Computed values

HfO₂ (space group Pca2₁), Si_Hf-Sc_Hf pair, charge 0, spin 1/2, about C1 symmetry, nucleus: Si with 6 O at 1.77 to 1.87 Å, part of the defect, 1.77 Å from the atom with the most spin
functional: r²SCAN on HSE06 geometries
remark: a lower, rearranged state exists; the electron may be partly the host's own
local spin population from Voronoi analysis: -0.013 electrons